Simulation summary

bond scission in SiF2* yielding SiF* + F* on TiSi2(111) (Strukturbericht C54, Si-terminated, 17.6 preadsorbed Si* per nm²), 1.36 nm² cell by harmonic transition-state theory on optB88-vdW//rev-vdW-DF2 (remark: the same calculation in rev-vdW-DF2 missed its lab check on clean surfaces' barriers; the layer has a lower arrangement that the search missed; the barrier may be far too high, as the path may not begin at the reactant's lowest pose; the surface itself rearranges; the layer rearranges into a lower form than its reference; the search may have missed a lower arrangement of the layer) => log10 of the reaction probability per incident gas molecule at 300 °C 0.0
antipolar orthorhombic (Pbca) HfO2 with Zr on 25% of the cation sites, with the dopants filling adjacent cation planes in turn, normal to the polar phase's c axis, stress-free, Hf24Zr8O64 cell by r2SCAN+rVV10 => effective coordination number around Zr 6.8, average first-shell bond length of Zr 2.147 angstrom, effective coordination number around Hf 6.9, average first-shell bond length of Hf 2.135 angstrom, effective coordination number around O 3.5, average first-shell bond length of O 2.136 angstrom
RuBr3 (No. 193) by optB88-vdW//rev-vdW-DF2 (remark: not checked against measurements; has imaginary modes; open d shells are described poorly without a U) => Gibbs energy of formation, harmonic approximation, 200 °C, Br2 pressure 1 bar, from solid Ru -0.288 eV/atom, Gibbs energy of formation, harmonic approximation, 300 °C, Br2 pressure 1 bar, from solid Ru -0.228 eV/atom, Gibbs energy of formation, harmonic approximation, 400 °C, Br2 pressure 1 bar, from solid Ru -0.168 eV/atom
Mo adatom on freestanding pristine 1H-MoS2 monolayer, biaxially stretched by 6% by HSE06+rVV10 on r2SCAN+rVV10 geometries (remark: the same calculation in r2SCAN+rVV10 missed its lab check) => Eb at the lowest-energy site, relative to the free atom (positive = bound) 4.18 eV
low-density a-InGaZnO4 model with ρ = 4.75 g·cm⁻³, O atom (bonded to 3 In and 1 Ga; 3.66 Å from the defect) at an O vacancy holding one H (charge -1; as H on metal; the missing O was bonded to 1 In, 1 Ga and 1 Zn; nearest metals Zn at 1.6 Å, Ga at 2.0 Å, In at 2.5 Å, Ga at 3.2 Å and Zn at 3.7 Å) by DFT (r2SCAN) (remark: such values missed their lab check; a learned potential made the glass; metals trap two of the electrons, and in HSE06 such forms are almost never as stable as charge +1; the sign means little, as η is near 1) => ¹⁷O quadrupole coupling constant (C_Q) 2.49 MHz, electric field gradient asymmetry parameter 0.91
bare Mo(110), Si atom (bonded to 4 F) of intact adsorbed SiF4, coverage 0.89 per nm² by r2SCAN on r2SCAN+rVV10 geometries (remark: at best metastable, as a reacted form is lower) => Bader effective charge of silicon in the ground state 2.31 e, q_Bader(Si) with the core hole (hole charge included) 2.21 e, gain in QTAIM electron population of the adsorbate due to the core hole (exaggerates the charge transfer) 0.84
CH3CO* dissociation to CH2CO* + H* at the (111) surface of rhodium by rev-vdW-DF2 (remark: not checked against measurements) => reaction energy with each species adsorbed separately 0.13 eV
CH3CH2CH2CH3* dissociation to CH3CH2CH2CH2* + H* at the (0001) surface of cobalt by harmonic transition-state theory on RPBE//rev-vdW-DF2 => log10(k_rev/s⁻¹) at 300 °C, per site at unit coverages 7.4, log10 of the reaction probability per incident gas molecule at 300 °C -15.7
single Bi adatom on a free-standing pristine GaS monolayer by r2SCAN+rVV10 (remark: not checked against measurements; assumes that the spin changes freely) => through-plane migration barrier across the sheet from the landing site 3.53 eV
ZnO, interstitial fluorine atom, charge -1, no free-carrier scattering, 1e20 defects/cm³ by HSE06 (partly with r2SCAN force constants) + T-matrix and Boltzmann transport (remark: the same calculation in r2SCAN missed its lab check on dopants that give free carriers; the defect's scattering is probably a little low) => avg. phonon-defect relaxation rate 1/τ_def (f = 1.5 THz) 1.8 ns⁻¹, avg. phonon-defect relaxation rate 1/τ_def (f = 2 THz) 5.5 ns⁻¹, avg. phonon-defect relaxation rate 1/τ_def (f = 3 THz) 34 ns⁻¹, avg. phonon-defect relaxation rate 1/τ_def (f = 4 THz) 51 ns⁻¹
a-In–Ga–Zn–O with cation ratio In:Ga:Zn = 3:1:2, O atom (of a hydroxyl; neighbours In at 2.13 Å (which has 5 O), In at 2.16 Å (6 O); H at 0.973 Å; 0.97 Å from the defect) at interstitial H (charge +1; as a hydroxyl; nearest metals In at 2.6 Å, In at 2.7 Å, Ga at 2.9 Å, In at 3.0 Å and Ga at 3.1 Å) by r2SCAN with a full core hole (remark: such values missed their lab check; a learned potential made the glass) => ΔE_onset (O K-edge XAS, relative to the same atom without the defect) 2.03 eV, defect-induced shift of the same atom's O K-edge absorption centroid 0.75 eV
bare monoclinic HfO2(-111), O atom (bonded to C, and to Hf of the surface; accepting an H bond from O) of intact adsorbed acetylacetone (enol), coverage 0.76 per nm² by HSE06 ΔSCF on r2SCAN+rVV10 geometries (remark: not checked against measurements; at best metastable, as a reacted form is lower) => O 1s core-level shift vs. C-bonded O in gaseous Hacac -0.60 eV
a-In–Ga–Zn–O with cation ratio In:Ga:Zn = 2:1:2, In atom (with a share of the trapped electrons; neighbours O at 2.15, 2.15, 2.17 and 2.20 Å; nearest metal Zn at 2.73 Å; 1.88 Å from the defect) at an O vacancy (charge 0; the missing O was bonded to 1 In, 1 Ga and 2 Zn; nearest metals Zn at 1.5 Å, Ga at 1.7 Å, In at 1.9 Å, Zn at 2.6 Å and Zn at 3.6 Å) by HSE06 ΔSCF on r2SCAN geometries (remark: not checked against measurements; a learned potential made the glass) => In 3d BE shift vs. mean In BE of the defect-free film -0.20 eV
a-In–Ga–Zn–O with cation ratio In:Ga:Zn = 10:1:1, O atom (of a hydroxyl; neighbours Zn at 2.13 Å (which has 5 O), In at 2.20 Å (6 O), In at 2.28 Å (5 O); H at 1.003 Å; 1.0 Å from the defect) at interstitial H (charge +1; as a hydroxyl; nearest metals Zn at 2.4 Å, In at 2.6 Å, Ga at 2.6 Å, In at 2.7 Å and In at 2.8 Å) by HSE06 ΔSCF on r2SCAN geometries (remark: a learned potential made the glass; without the cell's charged background, about 0.2 eV higher per unit of positive charge) => O 1s BE shift vs. mean O BE of the defect-free film 1.60 eV
gas-phase reaction SeH(NHMe) → SeH2 + HN=CH2 by ωB97M(2)//PBE0-D3(BJ) (remark: not checked against measurements) => reaction enthalpy at 298 K 27.7 kJ mol⁻¹
gaseous SiBr2, name: dibromosilylene by ωB97M-V//ωB97X-D3(BJ) => Si-centred 3p character of the orbital holding the additional electron in the structurally relaxed anion 83 %, Br-centred 4p character of the orbital holding the additional electron in the structurally relaxed anion 14 %, root-mean-square radius of the excess electron's orbital at the optimized anion geometry 2.0 angstrom